First-principles data

| compound | method | remark | energy of the S = 1/2 state relative to the S = 3/2 state [kJ/mol] |
|---|---|---|---|
| gaseous Co(SiClF2)Cl | ωB97M-V//ωB97X-D3(BJ) | a ground state's spin is unsure | 30.6 |
| gaseous Ir(NH2)2F4 | r2SCAN-D4//ωB97X-D3(BJ) | the doublet is spin-contaminated, so the true gap may be twice this; strong spin-orbit coupling is left out | 21.7 |